Simulation summary

* intermetallic Ti2Co4AgIr in P4/mmm, #123: r2SCAN-L (remark: doubtful: it includes the strain energy of another functional's geometry) ΔH_f -0.15 eV per atom
* Nb2Ir3 in I4/mmm: r2SCAN meta-GGA ΔH_f -0.42 eV per atom
* SrPtTeO6 in P312, #149: HSE06 hybrid DFT ΔH_f -1.50 eV per atom
* CoPd4Ni2Cu in P4mm: MACE-MPA-0 (machine-learned potential) ΔH_f 0.01 eV per atom